First-principles data

rVV10 predicts that cubic Al1 Co1 Ir1 (F-43m) (up-up-down spin configuration) has a density of electronic states g(E) within roughly 0.4 eV on either side of the Fermi level of 1.033 states/eV per atom, a spin polarization near the Fermi level of -18.49 %, a highest spin moment of any atom of 1.729 μ_B and a ΔE with respect to the parallel-spin start of 108.8 meV per Co atom.